Computed values

At the HISS level, missing oxygen atom in amorphous Ga-Zn oxide with an Ga-to-Zn atomic ratio of 2:1 (remark: a learned potential made the glass; not checked against measurements) shows a standard deviation of the (+2/0) charge transition level over sites of 0.32 eV, a σ of ε(+2/0) over sites, after any downhill hop at each charge of 0.38 eV and a σ_sites of the +2/0 transition level, both charges at a single site of 0.31 eV.
At the HSE06-D3//r2SCAN+rVV10 level, SiH₄ adsorbed on hydroxylated tetragonal SrTiO₃(001), SrO-terminated, with 3.3 OH bridging two Sr and 3.3 lattice OH per nm² (adsorbed as the whole molecule, 0.83 per square nanometre) (remark: not checked against measurements; the real surface's reconstruction is left out; the surface is metastable, as it has a lower form) shows an adsorption energy, defined as E(adsorbate/surface) − E(surface) − E(free adsorbate) of -1.40 eV.
At the ωB97X-D3(BJ) level, the transition state of the gas-phase reaction Ru(chd)(CO)2 + Si(NH2)4 → RuH(NHSi(NH2)3)(chd)(CO)2 (singlet path; second reactant: a molecular model of an amino group; surface modeled: silicon nitride; chd: 1,3-cyclohexadiene) shows a bond-breaking H···N distance of 1.63 Å, a Mayer bond order of the breaking H–N bond of 0.23, an interatomic distance R(Ru-H) of the incipient bond of 1.59 Å, a Mayer bond order of the forming Ru-H bond of 0.62, an interatomic distance R(Ru-N) of the incipient bond of 2.15 Å and a Mayer bond order of the forming Ru-N bond of 0.55.
According to r2SCAN on HSE06 geometries, a vacancy of O in Si2N2O (space group Cmc21) (charge -1, spin 1/2, about C1 symmetry, nucleus: Si with 3 N at 1.79 to 1.84 Å and 1 Si at 2.38 Å, with the most spin) has an atomic spin population (Voronoi partitioning) of 0.275 electrons.
At the RPBE at r2SCAN's lattice level, C incorporated on the O sublattice neighboring interstitial H (C_O–Hᵢ) in monoclinic HfO₂ (defect charge +1, O site with CN = 3, C1 point symmetry) shows a length of the defect's H-C bond of 1.089 Å.
At the ωB97M-V without VV10//ωB97X-D3(BJ) level, gaseous SnMe2(NH2)2 (name: diamidodimethyltin) shows a permanent dipole moment of 0.70 D.
According to r2SCAN, an O atom (bonded to 2 In and 1 Zn; 2.94 Å from the defect) at an O vacancy holding two H (charge +2; as one H on metal and a hydroxyl; the missing O was bonded to 2 In, 1 Ga and 1 Zn; nearest metals Zn at 2.0 Å, Ga at 2.1 Å, In at 2.6 Å, In at 2.7 Å and Ga at 3.3 Å) in low-density a-InGaZnO₄ (ρ = 4.75 g/cm³) (remark: such values missed their lab check; a learned potential made the glass) has a nuclear quadrupole coupling constant C_Q of ¹⁷O of 5.66 MHz and an electric field gradient asymmetry parameter of 0.37.
According to HISS, a C-vacancy complex (C_Ge–V_Ge) in Ge (net spin moment: 2 μB for charge -2, 1 μB for charge -3) (remark: the spin is unsure; such values missed their lab check) has a luminescence band width at 0 K for capture of a hole by the defect with charge -3 of 0.06 eV.
According to CCSD(T)//ωB97X-D3(BJ), the gas-phase ion-pair formation e⁻ + c-Si5H10 → H9Si5⁺ (SMILES [SiH]1[SiH2][SiH2][SiH2][SiH2]1) + H⁻ + e⁻ (parent molecule: cyclopentasilane) (remark: not checked against measurements) has a thermochemical threshold at 0 K of 9.69 eV.
According to ωB97M-V/SMD//B3LYP-D4, the second intermediate in the aqueous cleavage of the Si-O bond of Si(OH)3-OSiH3 (a cluster model of SiO2) by H3PO4 with H3O⁺ (3 further explicit waters, etchant at 1 mol/L, its parts already together, associative path; at this point: adduct) has a Si-O WBO (bond to leaving group) of 0.44, an IAO net charge q(Si) of the central atom of 1.90 e and an IAO charge on the leaving O of -0.85 e.
At the HSE06 on r2SCAN+rVV10 geometries level, polar orthorhombic (Pca21) HfO2 with Se on 6.25% of the anion sites (uniform P → −P switching, O through the cation planes via Pbcm, unstressed Hf₃₂O₆₀Se₄ cell) (remark: not checked against measurements) shows an energy barrier for polarization reversal of 94.2 meV per formula unit.
At the ωB97X-D3(BJ) level, gaseous Ru(chd)⁺ (doublet, cation of: (1,3-cyclohexadiene)ruthenium) shows an energy of zero-point vibrations of 3.438 eV.
At the r2SCAN+rVV10 level, Ce-doped m-Hf₀.₅Zr₀.₅O₂ (P21/c), 12.5 cat% Ce (in-plane lattice fixed to the polar phase's (001) plane at 0% biaxial strain, most stable orientation of this phase, one Hf₁₄Zr₁₄Ce₄O₆₄ special quasirandom structure) shows a theoretical density of 7.866 g cm⁻³ and an effective phonon frequency of the polar modes of 333 cm⁻¹.
At the r2SCAN level, tetragonal (P42/nmc) Hf₀.₅Zr₀.₅O₂ co-doped with 12.5 at.% La and 12.5 at.% Ta (cation basis) (fully relaxed, single Hf₁₂Zr₁₂La₄Ta₄O₆₄ SQS) (remark: not checked against measurements; the tetragonal cell is distorted, and is tetragonal only on average) shows a pseudocubic short-axis length of 5.170 Å, an intermediate axis length of the pseudocubic unit cell of 5.183 Å and a longest cell edge in the pseudocubic setting of 5.235 Å.
At the PBEsol level, B at the (21-31) twin boundary in hcp Ru (solute coverage of one atom per 0.93 nm²) (remark: the same calculation in r2SCAN missed its lab check) shows an E_seg,min (from a bulk Ru interstitial site, negative if bound) of -2.46 eV.
According to r2SCAN-D4//ωB97X-D3(BJ), gaseous triaz (name: the neutral radical of the 1,3-diisopropyltriazenido ligand) (remark: not checked against measurements) has a vertical ionization potential of 8.02 eV, a vertical electron affinity EA_v of 1.07 eV and a vertical electron detachment energy of the anion of 2.23 eV.
At the optB88-vdW//r2SCAN+rVV10 level, MoO2Cl2 adsorbed on H/4H-SiC(0001) (one H on every first-layer Si) (in-plane cell area 0.98 nm²) (remark: not checked against measurements; on the hexagonally stacked one of this polytype's two terraces) shows a molecular E_ads, negative for exothermic adsorption of -0.39 eV.
According to r2SCAN ΔSCF on r2SCAN+rVV10 geometries, an F atom (bonded to Ta; F-Ta 1.83 Å) of intact adsorbed TaF5 on Si(100)-p(2×2) (clean, buckled dimers) (at a coverage of 0.85/nm²) (remark: not checked against measurements; partly dissociated, with a bond stretched by over 18%) has an initial-state part of the F 1s shift (relative to F bonded to Ta in gaseous TaF5, 1.88 Å from its heavy neighbour) of 0.97 eV.
According to r2SCAN, m-phase ZrO₂ (P21/c) containing silicon at 6.25% and titanium at 6.25% of all cations (fully relaxed, single Zr₂₈Si₂Ti₂O₆₄ SQS) (remark: the monoclinic phase is strongly distorted) has an average clamped static dielectric constant of 21.1, a smallest principal component of the clamped static dielectric tensor of 17.5, an ε2^S (static, ε1^S ≤ ε2^S ≤ ε3^S, principal values) of 21.8 and a largest eigenvalue of the static dielectric tensor at fixed strain of 23.9.
At the ωB97X-D3(BJ) level, gaseous GeMe2Cl2⁻ (doublet, anion of: dichlorodimethylgermane) shows an energy of zero-point vibrations of 2.033 eV.
According to ωB97X-D3(BJ), the MoOCl₄ + SiH₂I₂ → MoOCl₃I + SiH₂ClI TS (ligand exchange, gas phase) (S = 0 pathway) has an imaginary frequency magnitude of 119 cm⁻¹ and a net Hirshfeld charge on the first reactant moiety of -0.01 e.
At the r2SCAN+rVV10//rev-vdW-DF2 level, the dissociation of adsorbed IrF₆ into adsorbed IrF₅ and F on Si-precovered Ir(111) (7.8 Si atoms per nm²) (slab cell with a surface area of 1.03 nm²) (remark: the same calculation in rev-vdW-DF2 missed its lab check on clean surfaces' barriers; the surface itself rearranges; further bonds break past the saddle) shows a transition-state energy referenced to the vapor-phase reactant of -5.12 eV.
At the RPBE//rev-vdW-DF2 level, the reaction CuCl* + Al* → AlCl* + Cu* on Cu(111) (remark: this method puts whole depositions too far uphill) shows a surface reaction energy ΔE, each adsorbate in its own cell of -1.18 eV.
According to ωB97X-D3(BJ), gaseous AgCl(CNMe)⁺ (doublet, cation of: chloro(methyl isocyanide)silver) has an internuclear separation R(Ag–Cl) of 2.372 Å, an Ag(center)–C(ligand) distance of 2.091 Å and a θ(C–Ag–Cl) of 179 deg.
At the HSE06-D3//r2SCAN+rVV10 level, W(CO)6 adsorbed on hydroxylated bixbyite Y2O3(111), with 3.1 bridging OH per nm² (coverage 0.52 per nm², intact) (remark: not checked against measurements) shows an adsorption energy, defined as E(adsorbate/surface) − E(surface) − E(free adsorbate) of -1.88 eV.
At the rev-vdW-DF2//r2SCAN+rVV10 level, the reaction Ga(CH3)* + F* + Al(CH3)3(g) → Ga(CH3)2* + AlF(CH3)2(g) at a top Ga atom (originally bonded to 5 F) on GaF3(01-12) at its fivefold site (2.01 nm² cell) (remark: not checked against measurements; a state may be metastable) shows a reaction energy of ligand uptake of -0.57 eV.
According to PBEsol, wurtzite-type GaN with boron substituted on 4.17% of the cation sites ((0001) film, in-plane biaxial strain -3%, a single quasi-random Ga₄₆B₂N₄₈ configuration) (remark: not checked against measurements) has a κ⊥ (static, perpendicular to c, fixed strain) of 9.42 and a static dielectric constant along c at fixed strain of 10.92.
At the a mean-field microkinetic model on rev-vdW-DF2 (worse than guessing on published processes) level, thermal ALD of NiSi on Ni/Si-terminated NiSi(111) from NiCp2, then SiH3N(CH3)2 (doses: 10 Pa for 2 s then 100 Pa for 10 s, with 5 s purges) (remark: this model missed its lab check; the model has no sink for the precursor's carbon, so any that stays limits growth; no growth of NiSi, with solid C favoured; that may be false, as this functional puts deposition too far uphill) shows a net per-cycle Ni growth at 200 °C of 0.00 atoms/nm², a net per-cycle Si growth at 200 °C of 0.00 atoms/nm², a net per-cycle Ni growth at 300 °C of 0.00 atoms/nm² and a net per-cycle Si growth at 300 °C of 0.00 atoms/nm².
At the r2SCAN-D4//ωB97X-D3(BJ) level, the gas-phase dissociative ionization e⁻ + GeH3(NHMe) → GeH3⁺ + NHMe + 2 e⁻ (remark: not checked against measurements) shows a thermochemical threshold at 0 K of 11.14 eV.
At the a collision-limit estimate on CCSD(T)//PBE0-D3(BJ) level, the gas-phase reaction ReO3(OH) → ReO3 + OH (remark: not checked against measurements) shows a log10 of an upper bound on the high-pressure rate constant in s⁻¹ at 200 °C of -30.3, a log10 of an upper bound on the high-pressure rate constant in s⁻¹ at 300 °C of -21.9 and a log10 of an upper bound on the high-pressure rate constant in s⁻¹ at 400 °C of -16.1.
According to scalar-relativistic LDA, an isolated pair of neutral Cl and La atoms (lowest electronic state found, relative to the separate atoms) (remark: not checked against measurements) has a pair potential V(r) at r = 0.6 Å of 933.5 eV, a pair potential V(r) at r = 0.7 Å of 559.9 eV, a pair potential V(r) at r = 0.8 Å of 361.4 eV, a pair potential V(r) at r = 0.9 Å of 240.5 eV, a pair potential V(r) at r = 1 Å of 163.1 eV and a pair potential V(r) at r = 1.1 Å of 110.1 eV.
According to r2SCAN+rVV10, N,N'-dimethyl-2,4-pentanediimine (enamine) adsorbed on α-cristobalite SiO2(101) with 4.9 single silanols per nm² (adsorbed as the whole molecule, 0.61 per square nanometre) (remark: at best metastable, as a reacted form is lower in r2SCAN+rVV10) has an adsorption-induced deformation energy of the surface of 0.33 eV, an adsorbate contribution to the deformation energy of 0.13 eV, an interaction energy of the strained adsorbate and surface in the distortion/interaction analysis of -1.63 eV and a non-local dispersion part of the adsorption energy of -0.40 eV.